Simulation summary

- N2O on the (0001) surface of ruthenium precovered with 7.9 CO species per nm², A = 1.02 nm²: rev-vdW-DF2 shortest bond from adsorbate N to surface Ru 1.99 Å, shortest bond from adsorbate O to surface Ru 2.07 Å, N-N bond length within the adsorbate 1.36 Å, N-O bond length within the adsorbate 1.36 Å